{"formula": "β-Si3N4(0001) with 6.0 OH/nm² and 6.0 NH/nm²", "case": "band of the antisymmetric N-C stretch of CH3 bonded to N (3 modes per cell) at the reacting site after the step O-H* + Hf(NMe2)4 → O-Hf(NMe2)3* + HNMe2, cell area 1.5 nm²", "xc": "DFT-PBEsol", "remark": "not checked against measurements; the product may have lower forms; rough, from few k-points", "absolute IR intensity A per cell (E ∥ surface, both directions summed) [km/mol]": 110}
{"formula": "Ru(0001) with hcp-site O at one-quarter-monolayer coverage in a (2×2) arrangement", "case": "band of the rock of CH3 bonded to N (mixed with the antisymmetric N-C stretch of CH3 bonded to N; the 2nd highest in wavenumber of 3 such; 2 modes per cell) at the reacting site after the step SiMe3(NMe2) → SiMe3* + NMe2*, cell area 1.0 nm²", "xc": "DFT-PBEsol", "remark": "not checked against measurements; the product may have lower forms", "IR intensity per cell with the field normal to the surface [km/mol]": 0.9}
{"formula": "α-cristobalite SiO2(101) with 4.9 single silanols per nm²", "case": "band of the torsion of OH bonded to Si (one mode per cell) at the reacting site after the step O-HfCl(OH)2* + H2O → O-Hf(OH)3* + HCl (earlier: HfCl4 binds at O-H and loses Cl as HCl, then H2O replaces the grafted group's Cl with OH, releasing HCl (twice)), 1.6 nm² cell", "xc": "DFT-PBEsol", "remark": "not checked against measurements; the product may have lower forms; rough, from few k-points", "absolute IR intensity A per cell (E ∥ surface, both directions summed) [km/mol]": 150}
{"formula": "a-InGaZnO4 (6.9 OH/nm²)", "case": "band of the bend of OH bonded to In and Zn (the higher in wavenumber of 2 such; one mode per cell) at the reacting site before the step O-H* + O-SiH2(NHtBu)* → (O)2SiH2* + tBuNH2 (earlier: SiH2(NHtBu)2 binds at O-H and loses NHtBu as tBuNH2), cell area 1.2 nm²", "xc": "DFT-PBEsol", "remark": "not checked against measurements; one small patch, and a learned potential made the glass", "IR intensity per cell with the field normal to the surface [km/mol]": 0.0}
{"formula": "hydroxyl-terminated monoclinic HfO2(-111) with 2.3 terminal and 2.3 bridged OH per nm²", "case": "band of the C-H stretch of CH2 bonded to Al and C (the lower in wavenumber of 2 such; one mode per cell) at the reacting site after the step O-H* + AlEt3 → O-AlEt2* + C2H6, cell area 1.3 nm²", "xc": "DFT-PBEsol", "remark": "not checked against measurements; the product may have lower forms; rough, from few k-points", "absolute IR intensity A per cell (E ∥ surface, both directions summed) [km/mol]": 97}
{"formula": "clean Si(001)-2×1", "case": "band of the bend of SnH bonded to three Si (2 modes per cell) at the reacting site after the step GeH4(g) → GeH3* + H* (at the two atoms of one dimer (bare Si and bare Sn)), 2.4 nm² cell", "xc": "DFT-PBEsol", "remark": "not checked against measurements; the product may have lower forms", "IR intensity per cell with the field normal to the surface [km/mol]": 0.5}
{"formula": "uncovered (110) face of molybdenum", "case": "band of the bend of CH bonded to two C and two Mo (the 3rd highest in wavenumber of 3 such; one mode per cell) at the reacting site after the step aniline → NHPh* + H* (aniline dissociates at a bond to H), cell area 1.1 nm²", "xc": "r2SCAN+rVV10", "remark": "not checked against measurements; the product may have lower forms", "IR intensity per cell with the field normal to the surface [km/mol]": 7.4}